Calculations on CdSiAsP (I2$_{1}$2$_{1}$2$_{1}$, No. 24) with a fit to the RPA's screening (on r2SCAN's bands) yield a screening wavenumber of 1.22 Å⁻¹.